At the BEEF-vdW on rescaled rev-vdW-DF2 geometries level, inward diffusion of B at the Mo(110) surface (1.8 B atoms/nm², from its most stable site on the surface to that up to 2.15 Å deep) (remark: not checked against measurements) shows an energy barrier for the entire pathway, neglecting zero-point vibrational energy of 1.02 eV.
According to LAK on r²SCAN geometries, Be-substituted InAs (F-43m, 3.7% Be occupancy on the In site, 6.6×10²⁰ cm⁻³) (periodically repeated neutral impurity, at the pure host's r2SCAN+rVV10 lattice constants, SOC not included) (remark: not checked against measurements) has a valence band maximum relative to the Fermi level in the undoped crystal with the same hole density and a uniform neutralising background of 0.195 eV.
According to r²SCAN ΔSCF on r²SCAN+rVV10 geometries, a surface N atom (bonded to 2 H and Si, and to Mo of the adsorbate; 0.1 Å below the adsorbate-free surface's top heavy atom; N-Si 1.80 Å, N-adsorbate Mo 2.35 Å) beside intact adsorbed MoO2Cl2 on NH2- and H-passivated Si(100)-2×1 (one of each per dimer, NH2 lining one side of the row and H the other) (θ = 0.85 nm⁻²) (remark: its lab check passed, but had no case like this; at best metastable, as a reacted form is lower) has an E_B(N 1s) (adsorbate-free surface E_vac = 0, calibrated to one experimental line) of 403.13 eV.
At the PBEsol on HSE06 geometries level, an O vacancy with added NH (charge 0; 1.0 Å into the amorphous In2O3 from the interface; nearest its centre are H at 0.5 Å, N at 0.5 Å and In at 2.3 Å) in a stack of amorphous HfO2/amorphous In2O3 heterostructure (remark: atoms' shifts narrowly missed their lab check; one small model of the interface) shows a defect-induced In 3d core-level binding energy shift (initial-state approximation, mean of 2 atoms at 2.3 Å from the defect centre) of -0.07 eV, a defect-induced Hf 4f core-level binding-energy shift without final-state effects, for an individual atom 2.4 Å from the defect centre of 0.07 eV, a defect-induced O 1s core-level binding-energy shift without final-state effects, for an individual atom 2.5 Å from the defect centre of 0.06 eV, a mean initial-state O 1s core-level shift (CLS) in binding energy due to the defect for 2 atoms at 2.9 Å from its centre (lower in value of 2 inequivalent sets there) of -0.07 eV, a change in O 1s binding energy on introducing the defect (initial-state model, single atom, higher in value of 2 kinds of site 2.9 Å from the defect centre) of 0.01 eV and a defect-induced O 1s core-level binding-energy shift without final-state effects, for an individual atom 3.1 Å from the defect centre of 0.07 eV.